Relaxed structures from a DFT study of In on Cd's site at the Te core of the 30° Shockley partial in CdTe (F-43m)

They can include metastable forms and reference structures, such as a clean host or a free molecule. Learned potentials proposed many of the starting structures, and made any amorphous part.

The defect in the dipole's cell (Cd287InTe288), relaxed in r2SCAN:
576
Lattice="24.8616 -22.7179 1.0841 23.4425 22.7179 -1.3517 0 0 18.5481" pbc="T T T"
Cd 33.178 11.869 -0.665
Te 30.519 10.887 -0.551
Cd 17.086 11.753 -0.552
Te 17.122 14.613 -0.551
Te 19.811 7.053 -0.489
Te 27.887 7.086 -0.455
Cd 30.542 8.06 -0.529
Te 22.476 10.842 -0.488
Cd 25.152 11.798 -0.489
Te 25.172 14.638 -0.464
Cd 19.812 15.551 -0.473
Cd 27.847 15.608 -0.505
Cd 27.96 4.254 -0.359
Cd 22.489 7.999 -0.449
Te 19.879 18.403 -0.391
Te 27.896 18.444 -0.421
Cd 22.572 19.369 -0.373
Te 30.877 -0.51 -0.13
Cd 25.523 0.467 -0.136
Cd 33.49 0.514 -0.128
Cd 17.461 0.37 -0.037
Te 20.362 -4.254 0.136
Cd 31.104 -3.35 0.108
Cd 23.024 -3.314 0.064
Te 36.621 -4.214 0.206
Cd 36.6 -7.098 0.324
Te 17.769 -8.039 0.353
Cd 15.049 -3.245 0.353
Cd 12.412 -7.073 0.616
Cd 39.33 -3.387 0.607
Te 9.738 -8.031 0.734
Te 12.399 -4.267 0.704
Cd 7.128 -3.29 0.858
Te 39.592 -0.508 0.907
Te 47.59 -0.503 0.854
Cd 44.941 0.466 0.915
Te 7.27 -0.454 0.956
Cd 4.621 0.497 1.073
Te 4.874 3.329 1.32
Cd 7.585 4.258 1.343
Cd 39.951 4.379 1.322
Te 7.656 7.105 1.433
Te 39.926 7.183 1.408
Cd 10.374 7.97 1.544
Cd 37.234 0.759 1.568
Te 13.13 3.168 1.617
Te 37.25 3.515 1.637
Cd 34.536 8.132 1.627
Te 34.531 10.944 1.644
Cd 13.069 11.784 1.641
Te 15.766 7.038 1.738
Cd 15.785 4.181 1.792
Te 31.899 7.117 1.786
Cd 18.449 7.978 1.824
Te 18.444 10.832 1.774
Te 26.503 10.863 1.828
Cd 21.126 11.775 1.828
Cd 29.171 11.829 1.772
Te 21.155 14.623 1.846
Te 29.178 14.66 1.806
Te 21.269 3.298 1.939
Cd 31.938 4.294 1.869
Te 23.858 7.077 1.876
Cd 26.528 8.027 1.861
Cd 23.837 15.58 1.858
Te 23.897 18.422 1.94
Cd 26.578 19.401 1.906
Cd 13.642 0.307 2.02
Te 29.311 3.292 1.967
Cd 23.937 4.239 1.971
Te 26.875 -0.491 2.192
Te 34.871 -0.504 2.203
Cd 21.518 0.472 2.179
Cd 29.525 0.466 2.174
Te 18.878 -0.49 2.27
Cd 24.396 -18.446 2.441
Te 24.384 -4.258 2.387
Te 32.495 -4.269 2.441
Cd 27.054 -3.325 2.375
Te 21.714 -19.422 2.513
Te 24.469 -15.61 2.528
Cd 27.154 -14.656 2.5
Te 27.175 -11.815 2.524
Cd 29.861 -10.883 2.539
Te 21.784 -8.029 2.547
Te 29.851 -8.036 2.495
Cd 24.457 -7.092 2.487
Cd 32.54 -7.13 2.549
Cd 35.187 -3.373 2.489
Cd 19.014 -3.315 2.46
Cd 19.173 -14.619 2.623
Te 35.248 -11.881 2.615
Cd 21.823 -10.858 2.57
Te 16.372 -4.286 2.632
Te 19.146 -11.801 2.67
Te 37.947 -8.062 2.655
Cd 16.421 -7.099 2.676
Cd 13.77 -10.848 2.848
Cd 40.644 -7.16 2.849
Te 13.751 -8.034 2.914
Te 40.7 -4.294 2.923
Cd 43.412 -3.371 3.014
Cd 8.406 -7.084 3.062
Cd 11.11 -3.276 3.059
Te 8.436 -4.262 3.154
Te 43.594 -0.52 3.223
Cd 40.981 0.512 3.231
Te 11.195 -0.469 3.307
Cd 8.584 0.544 3.277
Te 3.283 -0.474 3.384
Cd 0.628 0.478 3.443
Te 41.183 3.318 3.624
Te 8.952 3.349 3.659
Cd 38.586 8.122 3.739
Cd 11.719 4.186 3.858
Te 11.704 7.046 3.889
Te 35.9 7.217 3.936
Cd 35.856 4.419 3.968
Te 14.409 10.828 3.974
Cd 33.177 11.87 3.972
Te 17.217 3.281 4.146
Cd 14.4 7.96 4.051
Cd 30.542 8.06 4.107
Te 22.48 10.849 4.15
Te 30.519 10.887 4.085
Cd 17.094 11.765 4.089
Cd 25.156 11.802 4.149
Te 17.126 14.623 4.088
Cd 27.847 15.611 4.131
Te 33.286 3.32 4.196
Cd 19.888 4.225 4.246
Te 19.82 7.069 4.155
Te 27.887 7.087 4.18
Cd 22.497 8.007 4.192
Te 25.173 14.641 4.173
Cd 19.817 15.557 4.166
Te 19.882 18.407 4.247
Te 27.895 18.445 4.214
Te 25.305 3.297 4.3
Cd 27.96 4.255 4.278
Cd 22.575 19.372 4.266
Te 14.914 -0.504 4.518
Te 22.875 -0.482 4.506
Te 30.875 -0.509 4.509
Cd 25.527 0.469 4.5
Cd 33.489 0.514 4.51
Cd 17.538 0.476 4.59
Cd 28.405 -18.443 4.728
Te 28.421 -4.263 4.705
Cd 23.029 -3.313 4.701
Cd 31.102 -3.349 4.745
Te 25.712 -19.406 4.752
Cd 20.425 -18.436 4.839
Te 28.491 -15.601 4.812
Cd 31.188 -14.67 4.841
Cd 25.832 -10.873 4.842
Te 25.807 -8.034 4.808
Cd 28.486 -7.106 4.807
Te 20.371 -4.263 4.776
Te 36.621 -4.216 4.841
Te 20.469 -15.607 4.933
Cd 23.149 -14.65 4.851
Te 23.152 -11.815 4.886
Te 31.214 -11.82 4.857
Cd 33.916 -10.922 4.933
Te 33.917 -8.055 4.874
Cd 20.435 -7.089 4.869
Cd 15.031 -3.288 4.949
Cd 17.802 -10.862 4.996
Te 17.77 -8.043 4.988
Cd 36.6 -7.099 4.958
Te 15.119 -11.782 5.155
Cd 39.331 -3.387 5.243
Cd 12.416 -7.089 5.253
Te 9.736 -8.03 5.371
Te 12.398 -4.279 5.357
Cd 7.13 -3.289 5.481
Te 39.593 -0.508 5.543
Te 47.594 -0.5 5.488
Cd 44.944 0.466 5.55
Te 7.251 -0.454 5.588
Cd 4.609 0.504 5.715
Cd 12.488 0.31 5.818
Te 4.88 3.334 5.957
Cd 7.599 4.259 5.985
Cd 39.952 4.378 5.959
Te 39.927 7.182 6.044
Te 7.659 7.107 6.08
Cd 37.234 0.759 6.204
Te 13.037 3.168 6.17
Cd 10.378 7.969 6.226
Te 37.251 3.516 6.274
Cd 34.535 8.132 6.264
Te 34.531 10.944 6.281
Cd 13.066 11.795 6.279
Cd 15.748 4.082 6.435
Te 15.741 6.971 6.375
Te 31.898 7.117 6.424
Te 18.436 10.812 6.411
Cd 29.172 11.829 6.409
Te 29.177 14.659 6.442
Cd 31.936 4.295 6.506
Te 23.864 7.078 6.514
Cd 18.413 7.952 6.461
Cd 26.533 8.028 6.499
Te 26.504 10.863 6.466
Cd 21.117 11.765 6.467
Te 21.153 14.615 6.484
Cd 23.834 15.577 6.496
Cd 26.579 19.398 6.543
Te 21.276 3.298 6.579
Te 29.309 3.292 6.605
Cd 23.942 4.241 6.609
Te 23.897 18.42 6.578
Te 26.87 -0.49 6.834
Te 34.872 -0.505 6.839
Cd 21.53 0.471 6.813
Cd 29.521 0.465 6.814
Te 18.89 -0.481 6.898
Te 24.383 -4.256 7.027
Cd 27.054 -3.324 7.014
Te 21.713 -19.422 7.149
Cd 24.395 -18.446 7.074
Cd 27.156 -14.657 7.131
Te 29.852 -8.036 7.129
Cd 24.456 -7.091 7.124
Te 32.496 -4.269 7.076
Cd 35.188 -3.374 7.125
Cd 18.998 -3.31 7.077
Te 24.47 -15.61 7.162
Te 27.176 -11.816 7.158
Cd 21.823 -10.857 7.209
Cd 29.863 -10.884 7.17
Te 21.783 -8.028 7.188
Cd 32.541 -7.129 7.179
Cd 19.174 -14.618 7.261
Te 35.248 -11.88 7.267
Te 19.146 -11.799 7.308
Te 37.946 -8.054 7.294
Cd 16.422 -7.089 7.304
Te 16.361 -4.28 7.261
Cd 13.769 -10.846 7.486
Cd 40.644 -7.156 7.487
Te 13.754 -8.033 7.557
Te 40.7 -4.291 7.561
Cd 8.402 -7.081 7.697
Cd 43.411 -3.368 7.65
Cd 11.077 -3.214 7.665
Te 8.425 -4.261 7.788
Te 43.595 -0.518 7.858
Cd 8.643 0.439 7.897
Cd 40.981 0.512 7.867
Te 3.278 -0.477 8.025
Cd 0.624 0.479 8.082
Te 11.233 -0.48 8.155
Te 8.922 3.287 8.302
Te 41.183 3.318 8.261
Cd 38.588 8.119 8.375
Cd 11.683 4.059 8.483
Te 11.709 6.96 8.541
Cd 35.856 4.419 8.605
Te 35.901 7.217 8.573
Te 14.403 10.818 8.606
Cd 33.177 11.87 8.608
Cd 14.381 7.949 8.666
Cd 30.542 8.06 8.745
Te 30.518 10.887 8.723
Cd 17.088 11.759 8.721
Te 17.123 14.618 8.724
Te 17.204 3.229 8.785
Te 33.286 3.32 8.832
Te 19.815 7.056 8.784
Te 27.886 7.086 8.82
Cd 22.492 8 8.825
Te 22.479 10.844 8.786
Cd 25.154 11.8 8.785
Te 25.173 14.64 8.81
Cd 19.814 15.555 8.801
Cd 27.847 15.61 8.766
Te 25.304 3.295 8.94
Cd 19.86 4.209 8.871
Cd 27.959 4.254 8.916
Te 19.879 18.406 8.883
Te 27.896 18.446 8.854
Cd 22.572 19.372 8.901
Te 14.883 -0.571 8.954
Te 30.877 -0.511 9.145
Cd 25.517 0.466 9.142
Cd 33.49 0.513 9.146
Te 22.862 -0.481 9.155
Cd 17.463 0.384 9.219
Te 28.424 -4.266 9.34
Cd 23.021 -3.313 9.337
Te 25.709 -19.405 9.387
Cd 28.4 -18.442 9.357
Te 28.484 -15.6 9.448
Te 25.81 -8.036 9.443
Cd 28.489 -7.109 9.443
Te 20.358 -4.252 9.406
Cd 31.105 -3.352 9.381
Cd 20.426 -18.437 9.476
Cd 23.152 -14.652 9.487
Cd 31.177 -14.66 9.473
Te 23.155 -11.818 9.521
Te 31.211 -11.812 9.494
Cd 25.835 -10.875 9.478
Te 33.915 -8.04 9.512
Cd 20.432 -7.079 9.507
Te 36.622 -4.213 9.48
Te 20.471 -15.608 9.57
Cd 17.802 -10.855 9.633
Cd 33.909 -10.902 9.569
Te 17.766 -8.035 9.624
Cd 36.601 -7.096 9.598
Cd 15.053 -3.262 9.618
Te 15.122 -11.785 9.79
Cd 12.411 -7.074 9.889
Cd 39.331 -3.386 9.881
Te 9.736 -8.03 10.005
Te 12.4 -4.269 9.967
Cd 7.128 -3.284 10.118
Te 47.59 -0.501 10.126
Te 39.594 -0.507 10.18
Te 7.245 -0.448 10.24
Cd 44.941 0.467 10.188
Cd 4.599 0.501 10.356
Te 4.862 3.333 10.595
Cd 7.569 4.27 10.586
Cd 39.952 4.378 10.596
Te 7.65 7.114 10.71
Te 39.927 7.182 10.681
Cd 37.235 0.758 10.841
Cd 10.366 7.984 10.819
Te 13.115 3.203 10.86
Te 37.251 3.515 10.911
Cd 34.536 8.131 10.901
Te 34.531 10.943 10.918
Cd 13.07 11.786 10.916
Cd 15.784 4.185 11.038
Te 15.764 7.039 11.005
Te 18.444 10.831 11.047
Cd 29.172 11.833 11.045
Cd 31.937 4.294 11.143
Te 31.899 7.116 11.06
Cd 18.448 7.978 11.093
Cd 26.526 8.028 11.136
Te 26.504 10.864 11.103
Cd 21.126 11.775 11.102
Te 21.154 14.622 11.12
Te 29.183 14.666 11.078
Cd 23.836 15.579 11.132
Cd 13.555 0.355 11.176
Te 21.263 3.294 11.21
Te 29.31 3.291 11.241
Cd 23.932 4.236 11.245
Te 23.856 7.075 11.152
Te 23.894 18.422 11.214
Cd 26.574 19.4 11.178
Cd 29.525 0.465 11.448
Te 26.874 -0.493 11.467
Te 34.872 -0.504 11.477
Cd 21.5 0.468 11.458
Cd 27.055 -3.327 11.648
Te 18.851 -0.49 11.552
Cd 24.396 -18.445 11.713
Te 24.384 -4.259 11.658
Te 32.496 -4.269 11.715
Cd 19.024 -3.316 11.734
Te 21.713 -19.422 11.787
Te 24.47 -15.609 11.801
Cd 27.155 -14.657 11.77
Te 27.176 -11.816 11.797
Cd 21.824 -10.859 11.842
Cd 29.862 -10.884 11.811
Te 21.785 -8.031 11.818
Te 29.851 -8.036 11.768
Cd 24.458 -7.093 11.759
Cd 32.541 -7.13 11.824
Cd 35.187 -3.373 11.763
Cd 19.174 -14.619 11.896
Te 35.246 -11.871 11.895
Te 19.146 -11.8 11.942
Te 37.947 -8.061 11.931
Te 16.378 -4.288 11.908
Cd 16.426 -7.107 11.953
Cd 13.772 -10.858 12.121
Cd 40.644 -7.159 12.124
Te 13.755 -8.042 12.183
Te 40.699 -4.294 12.198
Cd 8.41 -7.075 12.329
Cd 43.411 -3.37 12.288
Cd 11.13 -3.304 12.318
Te 8.444 -4.247 12.422
Te 43.595 -0.519 12.497
Cd 40.981 0.512 12.506
Te 11.176 -0.438 12.597
Cd 8.515 0.564 12.557
Te 3.269 -0.475 12.666
Cd 0.616 0.48 12.721
Te 41.183 3.318 12.899
Te 8.919 3.357 12.927
Cd 38.587 8.119 13.014
Cd 11.67 4.194 13.073
Cd 35.856 4.419 13.242
Te 11.698 7.042 13.168
Te 35.901 7.216 13.21
Te 14.407 10.82 13.25
Cd 33.176 11.868 13.245
Cd 14.399 7.952 13.318
Te 17.208 3.277 13.409
Te 19.812 7.063 13.428
Cd 30.541 8.059 13.381
Te 22.476 10.845 13.424
Te 30.517 10.887 13.359
Cd 17.091 11.76 13.363
Cd 25.153 11.799 13.423
Te 17.124 14.618 13.362
Te 25.171 14.639 13.447
Cd 19.815 15.554 13.44
Cd 27.846 15.606 13.403
Te 33.286 3.32 13.469
Cd 19.892 4.221 13.518
Te 27.885 7.086 13.455
Cd 22.492 8.003 13.466
Te 19.88 18.405 13.522
Te 27.891 18.442 13.486
Cd 22.572 19.371 13.541
Te 25.303 3.295 13.573
Cd 27.958 4.254 13.551
Te 14.905 -0.547 13.728
Te 22.87 -0.485 13.778
Te 30.876 -0.509 13.782
Cd 25.524 0.467 13.772
Cd 33.49 0.514 13.784
Cd 17.556 0.496 13.89
Te 25.708 -19.405 14.027
Cd 28.399 -18.439 14.003
Te 20.377 -4.267 14.048
Te 28.422 -4.264 13.978
Cd 23.035 -3.315 13.975
Cd 31.103 -3.349 14.018
Cd 20.425 -18.436 14.113
Te 28.486 -15.599 14.088
Cd 23.149 -14.65 14.124
Cd 31.181 -14.667 14.116
Te 31.212 -11.818 14.134
Cd 25.833 -10.874 14.115
Te 25.808 -8.035 14.081
Cd 20.44 -7.095 14.143
Cd 28.487 -7.107 14.08
Te 36.621 -4.216 14.116
Te 20.469 -15.607 14.207
Te 23.153 -11.816 14.159
Cd 33.914 -10.92 14.214
Te 33.916 -8.053 14.151
Cd 36.599 -7.1 14.233
Cd 15.046 -3.357 14.243
Cd 17.803 -10.866 14.27
Te 17.774 -8.046 14.265
Te 15.12 -11.785 14.43
Cd 12.417 -7.123 14.521
Cd 39.33 -3.388 14.518
Te 9.731 -8.03 14.643
Te 12.401 -4.3 14.621
Cd 7.125 -3.304 14.751
Te 39.593 -0.508 14.817
Te 47.589 -0.502 14.767
Cd 44.94 0.466 14.826
Te 7.237 -0.463 14.871
In 12.547 0.332 15.03
Cd 4.592 0.506 14.993
Te 4.875 3.334 15.234
Cd 39.952 4.378 15.233
Cd 7.587 4.269 15.267
Te 39.927 7.182 15.319
Te 13.017 3.162 15.419
Te 7.653 7.11 15.358
Cd 37.235 0.758 15.478
Te 37.251 3.515 15.548
Cd 10.374 7.96 15.511
Cd 34.535 8.132 15.538
Te 34.531 10.945 15.554
Cd 13.064 11.789 15.554
Cd 15.802 4.068 15.727
Te 15.725 6.95 15.65
Te 31.898 7.118 15.697
Cd 18.403 7.938 15.737
Te 18.429 10.799 15.685
Te 26.503 10.862 15.74
Cd 21.11 11.757 15.741
Cd 29.171 11.827 15.684
Te 29.176 14.659 15.716
Cd 31.936 4.295 15.78
Te 23.861 7.076 15.788
Cd 26.531 8.027 15.773
Te 21.149 14.609 15.757
Cd 23.83 15.572 15.77
Cd 26.577 19.394 15.818
Te 21.273 3.295 15.853
Te 29.309 3.292 15.877
Cd 23.941 4.239 15.883
Te 23.895 18.416 15.851
Te 26.872 -0.491 16.103
Te 34.872 -0.505 16.114
Cd 21.53 0.469 16.086
Cd 29.523 0.466 16.086
Te 18.885 -0.487 16.181
Te 24.385 -4.258 16.301
Cd 27.056 -3.325 16.288
Te 21.712 -19.423 16.424
Cd 24.393 -18.445 16.351
Te 24.468 -15.609 16.438
Cd 27.152 -14.656 16.408
Te 27.174 -11.815 16.434
Cd 29.86 -10.883 16.447
Te 29.85 -8.036 16.404
Cd 24.458 -7.093 16.398
Te 32.495 -4.268 16.35
Cd 35.188 -3.374 16.399
Cd 19.013 -3.32 16.351
Cd 19.174 -14.62 16.535
Te 35.247 -11.889 16.544
Cd 21.824 -10.859 16.483
Te 21.785 -8.031 16.463
Cd 32.54 -7.128 16.455
Te 19.147 -11.801 16.582
Te 37.945 -8.059 16.568
Cd 16.427 -7.099 16.584
Te 16.374 -4.286 16.558
Cd 13.771 -10.85 16.761
Te 13.756 -8.034 16.832
Cd 40.642 -7.159 16.762
Te 40.698 -4.294 16.835
Cd 43.41 -3.37 16.925
Cd 11.086 -3.29 16.939
Cd 8.403 -7.088 16.977
Te 8.42 -4.263 17.063
Te 43.593 -0.519 17.135
Cd 40.98 0.512 17.143
Cd 8.623 0.46 17.162
Te 3.274 -0.48 17.304
Te 11.254 -0.5 17.332
Cd 0.621 0.479 17.359
Te 41.183 3.318 17.536
Te 8.927 3.286 17.577
Cd 38.587 8.12 17.65
Cd 11.691 4.017 17.828
Te 11.715 6.924 17.81
Te 35.9 7.217 17.846
Cd 35.856 4.42 17.879
Te 14.401 10.807 17.879
Cd 14.38 7.939 17.953
Te 17.208 3.221 18.079
Te 33.286 3.321 18.105
Te 14.871 -0.551 18.241
Te 25.306 3.296 18.213
Cd 19.867 4.208 18.151
Te 22.869 -0.483 18.421
Cd 28.401 -18.442 18.64
Te 28.424 -4.265 18.615
Te 25.709 -19.406 18.663
Te 28.482 -15.6 18.724
Te 25.809 -8.035 18.719
Cd 28.489 -7.108 18.718
Cd 20.425 -18.438 18.752
Te 20.47 -15.609 18.845
Cd 23.15 -14.652 18.763
Cd 31.173 -14.661 18.756
Te 23.154 -11.818 18.797
Te 31.209 -11.813 18.769
Cd 25.834 -10.874 18.754
Cd 33.908 -10.904 18.844
Te 33.914 -8.042 18.786
Cd 20.434 -7.081 18.781
Cd 17.803 -10.859 18.907
Te 15.121 -11.784 19.067
